a-Ta$_{2}$O$_{5}$ slab with 4.7 surface OH per nm², reaction O-H* + MoOF4 → O-MoF4(OH)*, supercell area of 1.27 nm² by HSE06-D3(BJ)//r2SCAN+rVV10 (remark: not checked against measurements; one patch of a glass that a learned potential made; other bonds change too; the slab has a lower form) → adsorbed-product state energy with respect to the isolated reactants (with annealing of the surface) -1.52 eV
Mo(110) with 0.9 Br per nm² on its terrace, etch step *MoBr3 + *Br → MoBr4(g) (the Mo is an adatom, and takes Br from the terrace), 1.12 nm² cell by r2SCAN+rVV10 (remark: not checked against measurements; the initial surface has a lower form) → reaction energy to the most stable adsorbed product state found 0.17 eV
Ti(0001) with 3.4 Cl per nm² on its terrace, etch step *TiCl + *Cl → TiCl2(g) (the Ti is an adatom, and takes Cl from the terrace), 1.19 nm² cell by rev-vdW-DF2//r2SCAN+rVV10 (remark: not checked against measurements; its electronic state is in doubt; r2SCAN+rVV10's magnetism here may be an artefact; the open-shell product is less sure) → energy change of reaction through to fully separated products 5.01 eV, energy change on desorption of the gaseous product 4.92 eV, product desorption energy from the most stable adsorption geometry found 5.14 eV
cyclo[C(CCH)CHCH(O)CHCH](ads) + O(ads) → cyclo[C(CC)CHCH(O)CHCH](ads) + OH(ads) on Ru(10-11) by rev-vdW-DF2 (remark: not checked against measurements) → surface reaction energy ΔE, each adsorbate in its own cell 0.49 eV
reaction Co(acac)3* → Co(acac)2* + acac* on Al/Co-terminated CoAl(110), acac: acetylacetonate by r2SCAN+rVV10//rev-vdW-DF2 (remark: this method puts whole depositions too far uphill; the slab's lower magnetic state isn't used) → surface reaction energy ΔE, each adsorbate in its own cell -1.53 eV
reaction Ti(CH3NCH2)* → Ti* + CH3NCH2* on Al-terminated γ-TiAl(110) by r2SCAN+rVV10//rev-vdW-DF2 (remark: this method puts whole depositions too far uphill; the energy of spin polarization is rev-vdW-DF2's; the slab's lower magnetic state isn't used) → surface reaction energy ΔE, each adsorbate in its own cell 1.15 eV
the reaction C2H2* → CHC* + H* on Al-terminated Al3Ti(110) by rev-vdW-DF2 (remark: not checked against measurements) → surface reaction energy ΔE, each adsorbate in its own cell 0.56 eV
the reaction Si3H8* → SiH3SiH2* + SiH3* on Si-terminated tetragonal MoSi2(112) precovered with 12.1 O per nm², 1.24 nm² cell by RPBE//rev-vdW-DF2 (remark: not checked against measurements; the surface itself rearranges; the layer has a lower arrangement that the search missed; may include a further rebuilding of the surface) → surface reaction energy ΔE, each adsorbate in its own cell 0.43 eV
hydrogenated amorphous silicon carbonitride (a-SiCN:H, 39 at.% H, Si$_{36}$N$_{22}$C$_{28}$H$_{54}$ cell), reaction Si-C + CH3OH → Si-OCH3 + H-C of one molecule with one Si-C bond, at one 1.96 Å Si–C linkage selected for a low-energy saddle point, target Si bonded to 1 N and 3 C, leaving C to 1 H and 3 Si, with Si–C–X angles of 102°, 111° and 121° by PBE0-D3(BJ) on r2SCAN+rVV10 geometries (remark: the same calculation in r2SCAN+rVV10 missed its lab check on reaction energies; the glass is a bond-switching model) → reaction energy relative to the gas-phase molecule and the pristine glass (negative = exothermic) -1.39 eV
Si(100)-(2×1) passivated with one H per dimer atom (two per dimer), etch step H(g) → H (on the site's own Si), with the surface's Ge-Si parted (the first reaction of H• near the Si-Ge dimer bond of (*Ge)2(*GeH)SiH; Ge in place of three of the site's Si neighbours), cell area 1.18 nm² by HSE06-D3(BJ)//r2SCAN+rVV10 with a CCSD(T) cluster correction (remark: not checked against measurements) → ΔE from the separated reactants to the product -1.06 eV
splitting of Zn(C$_{2}$H$_{5}$)F* into co-products ZnF* and C$_{2}$H$_{5}$* on the (111) face of iridium by optB88-vdW//rev-vdW-DF2 (remark: this method puts whole depositions too far uphill) → surface reaction energy ΔE, each adsorbate in its own cell -0.73 eV
the reaction SiBrN(CH3)2* → SiN(CH3)2* + Br* on Si-terminated TaSi2(10-12) by rev-vdW-DF2 (remark: not checked against measurements) → surface reaction energy ΔE, each adsorbate in its own cell -0.17 eV
reaction Cu(hfac)2* → Cu(hfac)* + hfac* on Al-terminated θ-CuAl2(001), hfac: hexafluoroacetylacetonate by rev-vdW-DF2 (remark: this method puts whole depositions too far uphill; the surface itself rearranges) → surface reaction energy ΔE, each adsorbate in its own cell -1.25 eV
a-HfO$_{2}$ slab with 6.7 surface OH per nm², reaction O-H* + Hf(NEtMe)4 → O-Hf(NEtMe)3* + HNEtMe (Hf(NEtMe)4 = tetrakis(ethylmethylamido)hafnium) at a full inhibitor layer of (dimethylamino)trimethylsilane (bound by SiMe3(NMe2) + H* → SiC3H9* + C2H7N; 2.5 per nm²), supercell area of 1.19 nm² by r2SCAN+rVV10 (remark: not checked against measurements; a surface atom is drawn up, over an unknown barrier; one patch of a glass that a learned potential made; other bonds change too) → energy of the separated products relative to the separated reactants 0.68 eV
clean W(110), reaction [C6H5N]H* + HfCp2Cl2 → [C6H5N]Hf(C5H5)2Cl* + HCl (HfCp2Cl2 = dichlorobis(cyclopentadienyl)hafnium) at a full inhibitor layer of aniline (bound by aniline → C6H6N* + ½ H2; 2.0 per nm²), supercell area of 1.48 nm² by optB88-vdW//r2SCAN+rVV10 (remark: not checked against measurements) → final-state energy with products adsorbed, relative to reactants at infinite separation -0.27 eV, energy of the separated products relative to the separated reactants 0.06 eV
clean Pt(111), reaction AcOH → OAc* + H* (by O-H scission; AcOH = acetic acid), supercell area of 1.07 nm² by r2SCAN+rVV10 (remark: not checked against measurements; its electronic state is in doubt) → final-state energy with products adsorbed, relative to reactants at infinite separation -0.97 eV
reaction Zn(dmap)* → Zn* + dmap* on Cu(111), dmap: 1-dimethylamino-2-propoxide by r2SCAN+rVV10//rev-vdW-DF2 (remark: this method puts whole depositions too far uphill) → surface reaction energy ΔE, each adsorbate in its own cell 0.27 eV
reaction Ta(N(CH3)2)(NH2)* → Ta(N(CH3)2)* + NH2* on N-terminated ε-TaN(10-11) by r2SCAN+rVV10//rev-vdW-DF2 (remark: this method puts whole depositions too far uphill) → surface reaction energy ΔE, each adsorbate in its own cell -0.07 eV
amorphous Al2O3 with 7.2 OH per nm², reaction O-H* + MoOCl4 → O-MoOCl3* + HCl, 1.11 nm² cell by optB88-vdW//r2SCAN+rVV10 (remark: not checked against measurements; one patch of a glass that a learned potential made; the slab has a lower form) → net reaction energy with reactants and products at infinite separation and the surface annealed -1.30 eV
the reaction Ni(iPr-amd)* + H* → Ni* + HiPr-amd* on Al/Ni-terminated NiAl(110), HiPr-amd: N,N'-diisopropylacetamidine, iPr-amd: N,N'-diisopropylacetamidinate by optB88-vdW//rev-vdW-DF2 (remark: this method puts whole depositions too far uphill) → surface reaction energy ΔE, each adsorbate in its own cell 0.43 eV
SiN:H (amorphous, H content 20 at.%, model Si$_{44}$N$_{62}$H$_{26}$), reaction Si-N + CH3OH → Si-OCH3 + H-N of one molecule with one Si-N bond, at one 1.79 Å bond picked for a low transition state and for a low product, with the attacked Si bonded to 1 H and 3 N, and the leaving N to 1 H and 2 Si at angles of 109° and 136° to the bond by PBE0-D3(BJ) on r2SCAN+rVV10 geometries (remark: the same calculation in r2SCAN+rVV10 missed its lab check on reaction energies; the glass is a bond-switching model; the molecule falls apart with next to no barrier; includes a lasting rearrangement of the glass) → reaction energy relative to the gas-phase molecule and the pristine glass (negative = exothermic) -1.40 eV
dissociation step AlH$_{3}$(N(CH$_{3}$)$_{3}$)(ad) → AlH$_{3}$(ad) + N(CH$_{3}$)$_{3}$(ad) on the Rh(111) slab by rev-vdW-DF2 (remark: this method puts whole depositions too far uphill) → surface reaction energy ΔE, each adsorbate in its own cell 0.35 eV
the reaction CCCCC* → CCC* + C2* on Ru/Si-terminated CsCl-type RuSi(110) by r2SCAN+rVV10//rev-vdW-DF2 (remark: not checked against measurements) → surface reaction energy ΔE, each adsorbate in its own cell 0.29 eV
the reaction CH2CC* → CH2* + C2* on Si-terminated C49-TiSi2(021) (axes a < c < b) by RPBE//rev-vdW-DF2 (remark: not checked against measurements) → surface reaction energy ΔE, each adsorbate in its own cell 0.26 eV
the reaction SiIN(C(CH3)(NCH(CH3)2))(CH(CH3)2)* → SiN(C(CH3)(NCH(CH3)2))(CH(CH3)2)* + I* on Ni-terminated δ-Ni2Si(100) (axes b < a < c) by RPBE//rev-vdW-DF2 (remark: not checked against measurements; the surface itself rearranges) → surface reaction energy ΔE, each adsorbate in its own cell -1.01 eV
reaction SiC* → C* + Si* on Si-terminated MnP-type RhSi(011) (axes b < a < c) by r2SCAN+rVV10//rev-vdW-DF2 (remark: not checked against measurements; the surface itself rearranges) → surface reaction energy ΔE, each adsorbate in its own cell -0.08 eV
AlHI* → AlI* + H* on the Al-terminated Al$_{3}$Ta(110) surface by rev-vdW-DF2 (remark: this method puts whole depositions too far uphill; the surface itself rearranges) → surface reaction energy ΔE, each adsorbate in its own cell 0.54 eV
the reaction N2* → 2 N* on Co/Si-terminated CoSi(100) by rev-vdW-DF2 (remark: not checked against measurements) → surface reaction energy ΔE, each adsorbate in its own cell 0.89 eV
Al(C$_{2}$H$_{5}$)$_{3}$Cl(a) → Al(C$_{2}$H$_{5}$)$_{2}$Cl(a) + C$_{2}$H$_{5}$(a), IrAl(110), Al/Ir termination by RPBE//rev-vdW-DF2 (remark: this method puts whole depositions too far uphill; a bond is so stretched that an adsorbate may be little more than its pieces) → surface reaction energy ΔE, each adsorbate in its own cell -1.21 eV
otherwise H-terminated 4H-SiC(11-20), reaction BH3(g) → BH2* + H* (dissociative adsorption; BH2 goes to the C atom and H to the Si atom) at two bonded surface atoms (bare Si and bare C), surface supercell of 1.07 nm² by ωB97M-V//r2SCAN+rVV10 (remark: not checked against measurements) → ΔE$_{rxn}$ from the separated reactants to the product -3.24 eV
borophosphosilicate glass (Si$_{28}$B$_{6}$P$_{4}$O$_{75}$, B:P:Si = 3:2:14), reaction P-O + H2O → P-OH + H-O of one molecule with one P-O bond, one site chosen for a low-lying TS, bond length 1.57 Å, attacked P neighbors: 4 O, leaving O neighbors: 1 P + 1 Si, P–O–Si angle: 128° by PBE0-D3(BJ) on r2SCAN+rVV10 geometries (remark: the same calculation in r2SCAN+rVV10 missed its lab check on reaction energies; the glass is a bond-switching model) → reaction energy relative to the gas-phase molecule and the pristine glass (negative = exothermic) -0.19 eV
dissociation of adsorbed SiClI into adsorbed SiCl and an adsorbed I atom on Si-terminated IrSi(011) (axes b < a < c) by optB88-vdW//rev-vdW-DF2 (remark: not checked against measurements) → surface reaction energy ΔE, each adsorbate in its own cell 0.08 eV